Q: What does r2SCAN+rVV10 with HSE06 band edges give for Te-site F in Cd1 Te2 Zn1 [R3m, No. 160] (site 3a at 0 0 0.13, in the growth that favours it most)?
A: The formation energy with Fermi level at valence band top (charge +1) is 0.85 eV, the formation energy with Fermi level at valence band top (charge 0) is 2.47 eV, the formation energy with Fermi level at valence band top (charge -1) is 2.98 eV, the formation energy with Fermi level at valence band top (charge -2) is 4.88 eV and the formation energy with Fermi level at valence band top (charge -3) is 6.84 eV.

Task: estimate the DD-RSH-CAM result for Te-site Br in Sc1 Si1 Te3 [P$\bar{3}$1m, No. 162].
Answer: transition level above valence band (+1/-1) 1.18 eV and transition level below conduction band (+1/-1) 0.21 eV

Q: What does r2SCAN+U give for the (10$\bar{1}$) facet of monoclinic manganese metavanadate (outermost layer O, subsurface O and VO, from the bulk band edges)?
A: The ionization energy is 6.37 eV.

Q: What does r2SCAN+rVV10 with HSE06 band edges give for Te on the Hg site in Hg1 Te3 Zn2 [Cc, No. 9]?
A: The unpaired electrons (charge +2) is 0.00, the unpaired electrons (charge +1) is 1, the unpaired electrons (charge 0) is 0.00, the unpaired electrons (charge -1) is 1 and the unpaired electrons (charge -2) is 0.00.